With PBEsol, we obtain for Sr2La4Sn3O2 in I4/mmm a bulk modulus K of 54 GPa.
With PET-OMAD-S (machine-learned potential), we obtain for the (100) facet of C3Si2Ta in I-4m2, tetragonal (t_film = 9.5 Å) a surface energy per unit area of 2.0 J m⁻².
With r²SCAN, we obtain for Na_Zr in Sc3Zr in P-6m2, hexagonal (1/9 substitution) a substitution energy E_sub of 1.4 eV.
Calculations on the (110) facet of Ca2Hf3O8 in C2/m, monoclinic (t_film = 5.5 Å) with r²SCAN yield an ionization potential (IP) of 6.1 eV.
Calculations on a neutral O vacancy (site 4 of 4) in MgTiNb2O8 in C2 (24-atom cell) with vdW-DF2 yield a theoretical largest spacing between adjacent energy levels near the Fermi level of 2.196 eV and a theoretical HOMO-LUMO gap of 0.203 eV.
With HISS, we obtain for the (100) facet of CuOSSc in P4/nmm, tetragonal (t_film = 14.4 Å) (remark: doubtful: the cells may differ in a second way, such as a distortion that only some of them made, so their differences needn't come from the stated change) an ionization potential (IP) of 5.0 eV.
Calculations on PdPt3Se8 in R-3, rhombohedral with SCAN yield a DOS within ~0.4 eV of EF of 0.601 states/eV per atom.
With HSE06, we obtain for Cd_Ge in Ge2N2O in Cm, monoclinic (1/12 substitution) a lattice parameter a of 5.825 Å, a lattice parameter b of 9.558 Å, a c of 5.186 Å, an average nearest-neighbor distance at the 4-coordinate dopant site of 2.160 Å and a per-atom volume change ΔV/V0 of 3.906 %.
With r²SCAN, we obtain for a neutral In-on-Au antisite in TiAuIn2 in P4/mmm (32-atom cell) an average outward breathing displacement of the defect's nearest neighbours of 0.027 Å and a largest atomic shift in the host crystal of 0.083 Å.
Calculations on the (010) facet of C4Hf3W in C2/m, monoclinic (t_film = 8.0 Å) with r2SCAN+SOC yield an electron work function of 3.5 eV.
With HISS, we obtain for the (001) facet of PoY in Fm-3m, cubic (t_film = 12.5 Å) an electron work function of 3.3 eV.
With PBEsol, we obtain for the (11-20) surface of AgInSe2 in P3m1 (6.4 Å film) an ionization potential (IP) of 5.3 eV.
With r²SCAN, we obtain for the (10-10) surface of HfNb2C3 in P-3m1 (8.3 Å film) a theoretical electronic band gap of 0.0 eV.
With r²SCAN, we obtain for Ba_La in double perovskite GeLa2MgO6 (1/6 substitution) a total magnetic moment per cell of 1 μB and a maximum site-projected spin moment of 0.176 μB.
With SG4, we obtain for the (10-10) facet of AuBaO2 in R-3m, rhombohedral (t_film = 10.9 Å) (remark: doubtful: it includes the strain energy of another functional's geometry) a surface energy per unit area of 0.5 J m⁻².
With HSE06, we obtain for Mn_Mo in MoSi2Zr3 in Pmc2_1, orthorhombic (1/4 substitution) a DOS within ~0.4 eV of EF of 0.502 states/eV per atom, a spin polarization ratio near the Fermi energy of 1.34 %, a total magnetic moment per cell of 3.485 μB and a maximum site-projected spin moment of 4.023 μB.